First-principles data

crystal, space group, system, functional, median free path (heat carriers) [nm], median speed (heat carriers) [km/s], median lifetime (heat carriers) [ps]
CuFeAlO4, P21, at 600 K, r²SCAN+U, 30, 4.1, 5.4
BAsO₃, "P2₁/c, no. 14", 300 K, r²SCAN+rVV10, 15, 2.1, 5.9
CsCrV2O7, P2/c, at 600 K, r²SCAN+U, 5.6, 2.1, 3.2
BaDy2MnO5, Pnma, at 300 K, r²SCAN+U, 45, 2.6, 13
TeSe, "P1, no. 1", 600 K, r²SCAN+rVV10, 10, 1.8, 5.4
SrCa₅Se₆, "C2/m, no. 12", 600 K, r²SCAN+rVV10, 21, 2.5, 7.7
Zn₂Ge₃O₈, "P4₃32, no. 212", 600 K, r2SCAN meta-GGA, 61, 3.6, 17
orthorhombic CaCl2, Pnnm, at 300 K, r²SCAN+rVV10, 5.9, 2.2, 2.9
Ba2InNbO6, Fm-3m, at 600 K, r2SCAN meta-GGA, 4.0, 3.1, 2.0
BaCu₂SnSe₄ (barium copper tin selenide), "Ama2, no. 40", 300 K, r²SCAN+rVV10, 39, 1.9, 17
La₃Al₅O₁₂ garnet, -, 300 K, r2SCAN meta-GGA, 220, 3.8, 36
Y₂CuAuO₄, "P6̄m2, no. 187", 300 K, r2SCAN meta-GGA, 87, 2.9, 32
Cs₃Sr₂USe₆, "C2/m, no. 12", 300 K, r²SCAN+rVV10, 24, 1.6, 13
IrSn2, Fm-3m, at 300 K, r2SCAN meta-GGA, 13, 1.7, 6.5
CuIn5S8, F-43m, at 600 K, r2SCAN meta-GGA, 32, 2.2, 11
Na₂Li₂B₂O₅, "Cmcm, no. 63", 300 K, r2SCAN meta-GGA, 2.9, 2.9, 0.88
RuOF₃, "P2₁2₁2₁, no. 19", 300 K, r2SCAN meta-GGA, 25, 2.4, 9.5
MgS₂, "Pa3̄, no. 205", 300 K, r2SCAN meta-GGA, 34, 3.3, 9.8
BiGaRuO6, P42nm, at 300 K, r2SCAN meta-GGA, 48, 3.0, 15
GaAl₂N₃, "Cm, no. 8", 600 K, r2SCAN meta-GGA, 200, 4.8, 35
YScO₃ (yttrium orthoscandate), "R3̄, no. 148", 300 K, r2SCAN meta-GGA, 83, 3.8, 16
AgCuZnSnTe₄, "I4̄, no. 82", 300 K, r²SCAN+rVV10, 100, 1.7, 60
garnet-type Sr₃In₂Ge₃O₁₂, -, 300 K, r2SCAN meta-GGA, 73, 3.0, 16
NiCr2O4, Ima2, at 600 K, r²SCAN+U, 17, 3.6, 4.3
LuCuO₂, "P6₃/mmc, no. 194", 300 K, r2SCAN meta-GGA, 180, 2.8, 53
rock-salt zirconium(IV) carbide, -, 300 K, r2SCAN meta-GGA, 66, 3.9, 14
YWB₄, "Pbam, no. 55", 600 K, r2SCAN meta-GGA, 82, 4.3, 19
ZnSi64, P-43m, at 600 K, r2SCAN meta-GGA, 100, 4.2, 19
Ni₂PdF₆, "P3̄1m, no. 162", 600 K, r²SCAN+U, 17, 2.5, 5.7
KNaGeO₃, "Pna2₁, no. 33", 300 K, r2SCAN meta-GGA, 10, 2.5, 3.6
L-Mg₂NF, -, 600 K, r2SCAN meta-GGA, 21, 5.2, 4.2
Ba₂Mg₃F₁₀, "C2/m, no. 12", 300 K, r2SCAN meta-GGA, 8.9, 2.3, 3.9